First-principles data

Al3AsP2 (space group P3m1) was studied in PBEsol+D3(BJ), where its electron effective mass equals 0.31 electron masses.